Computed values

Compound; System; Theory; Remark; Interlayer τ_max (sliding from AbA CaC) [MPa]
bilayer of WSSe (S-W-Se from the bottom) on MoSSe (Se-Mo-S from the bottom) sliding from AbA BcB to AbA CaC stacking; sites lettered from the bottom, anions in capitals, strained to a common lattice; DFT (LDA); not checked against measurements; 665